We ran GGA-PBEsol on LiFeHf2O6 (R3) (remark: doubtful) and found that its orientationally averaged effective hole mass (harmonic average) is 3.211 m_0.